Computed values

We ran PBEsol on Fe₂PtCo [#47] and found that its formation energy from the elements is -0.06 eV per atom.
When SnSi7 [Cm] is calculated with PBE (remark: doubtful: it includes the strain energy of another functional's geometry), the formation energy from the elements is 0.10 eV per atom.
We ran PET-MAD-S 1.6 (machine-learned potential) on Pt4Bi7Sb [R3] and found that its formation energy from the elements is -0.30 eV per atom.
We ran MACE-MPA-0 (machine-learned potential) on MgCu2O4 [Fd-3m] and found that its formation energy from the elements is -1.15 eV per atom.
When ordered Ba₀.₅Sr₀.₅ZrO₃ [#65] is calculated with r²SCAN, the formation energy from the elements is -3.63 eV per atom.
When K₂Na₄Ni₂O₅ [#136] is calculated with PBE+U, the formation energy from the elements is -1.34 eV per atom.
We ran PBEsol on Ba₂BiTaO₆ [#25] (remark: doubtful: it includes the strain energy of another functional's geometry) and found that its formation energy from the elements is -2.45 eV per atom.
When hexagonal WC [P-6m2] is calculated with r²SCAN (remark: doubtful: it includes the strain energy of another functional's geometry), the formation energy from the elements is -0.24 eV per atom. Experimentally, it has a formation enthalpy of -9.1 kcal/mol (hexagonal).
When BaSrHfPbO₆ [#25] is calculated with PBEsol, the formation energy from the elements is -2.56 eV per atom.
When TaNb₂CN₂ [#71] is calculated with LDA, the formation energy from the elements is -1.32 eV per atom.
We ran revPBE on Ba₃HfSn₂O₉ [#65] (remark: doubtful: it includes the strain energy of another functional's geometry) and found that its formation energy from the elements is -2.37 eV per atom.
We ran LDA on Mn₂AuGe [#123] (remark: doubtful: it includes the strain energy of another functional's geometry) and found that its formation energy from the elements is 0.27 eV per atom.
We ran PBE on Ta₂WC₃ [#164] and found that its formation energy from the elements is -0.35 eV per atom.
When Na₅YSe₂S₂ [#4] is calculated with PET-OMat-S (machine-learned potential), the formation energy from the elements is -1.29 eV per atom.
When NaLi₂CuZrSe₄ [#111] is calculated with PET-OMat-S (machine-learned potential), the formation energy from the elements is -1.07 eV per atom.
When Ga₂AlSb₂As [#156] is calculated with WC (remark: doubtful: it includes the strain energy of another functional's geometry), the formation energy from the elements is -0.20 eV per atom.
When Heusler MnRh₂Ge [#225] is calculated with AM05 (remark: doubtful: it includes the strain energy of another functional's geometry), the formation energy from the elements is -0.38 eV per atom.
We ran PBEsol on GeSi2C3 [Cm] and found that its formation energy from the elements is 0.62 eV per atom.
We ran AM05 on Mg3Al2SnO8 [Cm] (remark: doubtful: it includes the strain energy of another functional's geometry) and found that its formation energy from the elements is -2.54 eV per atom.
We ran RPBE on BiMn2InO6 [R3] (remark: doubtful: it includes the strain energy of another functional's geometry) and found that its formation energy from the elements is -1.35 eV per atom.
When BiGaS2Te [Imm2] is calculated with PBEsol, the formation energy from the elements is -0.26 eV per atom.
When CdMn₂GeO₆ [#164] is calculated with PBEsol, the formation energy from the elements is -1.40 eV per atom.
When ordered Cs₀.₇₅Rb₀.₂₅Cl [#65] is calculated with RPBE (remark: doubtful: it includes the strain energy of another functional's geometry), the formation energy from the elements is -2.14 eV per atom.
We ran MACE-MPA-0 (machine-learned potential) on LuPb₂NbO₆ [#123] and found that its formation energy from the elements is -2.35 eV per atom.